Calculated properties

r2SCAN ΔSCF on r2SCAN+rVV10 geometries run on (-111)-oriented monoclinic HfO2 after surface hydroxylation (2.3 × 10¹⁴ terminal and 2.3 × 10¹⁴ bridging OH groups/cm²), surface Hf atom (bonded to 6 O, and to N of the adsorbate; 1.5 Å below the adsorbate-free surface's top heavy atom; one of 2 alike) beside intact adsorbed SiH2(NEt2)2, adsorbed at an areal density of 0.57/nm² (remark: its lab check passed, but had no case like this; less sure for a transition metal in a compound) finished: Hf 4f7/2 CLS relative to the substrate component = 0.02 eV, initial-state component of the Hf 4f7/2 binding energy shift with respect to the substrate line = 0.00 eV, final-state (screening) contribution to the Hf 4f7/2 binding energy shift from the substrate line = 0.02 eV